DFT results

formula	symmetry	functional	result
Sr2Pb2DyCu3O8	P4/mmm	r²SCAN	E(VB) − E(VB−1) in the spin channel of the valence-band maximum 0.00 eV
Fe3Pa(BO3)4	P1	r²SCAN+U	E(VB) − E(VB−1) in the spin channel of the valence-band maximum 0.29 eV; energy spacing ΔE between the α- and β-spin valence-band tops 0.79 eV
CoHfBr6	P-31c	r²SCAN+U+rVV10	E(VB) − E(VB−1) in the spin channel of the valence-band maximum 0.00 eV
Cu8Fe2O5(PO4)4	C2	r²SCAN+U	E(VB) − E(VB−1) in the spin channel of the valence-band maximum 0.00 eV
C14H12CuN8S2	C2/c	r²SCAN+rVV10	E(VB) − E(VB−1) in the spin channel of the valence-band maximum 0.08 eV
CuSnF6	P-1	r²SCAN	E(VB) − E(VB−1) in the spin channel of the valence-band maximum 0.81 eV
NaCrSnS4	Pm	r²SCAN	E(VB) − E(VB−1) in the spin channel of the valence-band maximum 0.09 eV
KNaFeBr4	P21	r²SCAN+U+rVV10	E(VB) − E(VB−1) in the spin channel of the valence-band maximum 0.00 eV
CsRuHBr6	P-1	r²SCAN+rVV10	E(VB) − E(VB−1) in the spin channel of the valence-band maximum 0.21 eV
Rb2TcI2Br4	C2/m	r²SCAN+rVV10	E(VB) − E(VB−1) in the spin channel of the valence-band maximum 0.00 eV
RbBa2NpO5	Immm	r²SCAN	E(VB) − E(VB−1) in the spin channel of the valence-band maximum 0.29 eV
Pu2(CN2)3	C2/m	r²SCAN	E(VB) − E(VB−1) in the spin channel of the valence-band maximum 0.30 eV
BaNiRuO6	C2	r²SCAN+U	E(VB) − E(VB−1) in the spin channel of the valence-band maximum 0.01 eV
Ba2TcO4	I4/mmm	r²SCAN	E(VB) − E(VB−1) in the spin channel of the valence-band maximum 0.25 eV
PdZrF6	P-31c	r²SCAN	E(VB) − E(VB−1) in the spin channel of the valence-band maximum 0.00 eV
TlFe(SO4)2	R-3	r²SCAN+U	E(VB) − E(VB−1) in the spin channel of the valence-band maximum 0.01 eV